DFT results

According to r²SCAN, RuSi (Pm-3m) (remark: not checked against measurements) has a ballistic conductance per cross-sectional area of the bulk crystal for [110] transport at room temperature of 0.431 ×10¹⁵ S/m².